Simulation summary

Re3Se2Te4 [P-6m2]
functional: rVV10
ΔH_f: 0.21 eV per atom

Zn2OCl2 [Fddd]
functional: r²SCAN
ΔH_f: -1.35 eV per atom

SiSb4Se7 [P-3m1]
functional: HSE06
remark: doubtful: it includes the strain energy of another functional's geometry
ΔH_f: -0.17 eV per atom

UPd2Si2 [I4/mmm]
functional: GGA-PBEsol
ΔH_f: -0.63 eV per atom

In3TeSeS2 [P-1], P-1 ordering, 60% unlike pairs
functional: PET-MAD-S 1.6 (machine-learned potential)
ΔH_f: -0.60 eV per atom

Al4SnSiSe2 [I-4]
functional: r²SCAN
ΔH_f: -0.32 eV per atom

LaNa2BiS4 [P2/m]
functional: MACE-MPA-0 (machine-learned potential)
ΔH_f: -1.32 eV per atom

Co4Zn3Sn [I4/mmm]
functional: HSE06
ΔH_f: 0.28 eV per atom

Ag2AlGaS2Te2 [C2]
functional: HSE06
ΔH_f: -0.57 eV per atom

Sr3IrC3P2N [Pm]
functional: HSE06
ΔH_f: -0.39 eV per atom

V2Ir3Zn [P4/mmm]
functional: PET-MAD-S 1.6 (machine-learned potential)
ΔH_f: -0.49 eV per atom

BiVAs2 [R3m]
functional: PET-OMat-S (machine-learned potential)
remark: doubtful: it includes the strain energy of another functional's geometry
ΔH_f: -0.01 eV per atom

Au2Nb2SeS5 [Cm]
functional: GGA-PBEsol
ΔH_f: -0.67 eV per atom

MgHg4S5 [P3m1], P3m1 ordering, 20% unlike pairs
functional: r2SCAN+D4
remark: doubtful: it includes the strain energy of another functional's geometry
ΔH_f: -0.52 eV per atom

Y2Sn3 [Cmcm]
functional: r2SCAN+SOC
ΔH_f: -0.56 eV per atom

Ta2W2S7Te [P3m1]
functional: LDA
remark: doubtful: it includes the strain energy of another functional's geometry
ΔH_f: -0.99 eV per atom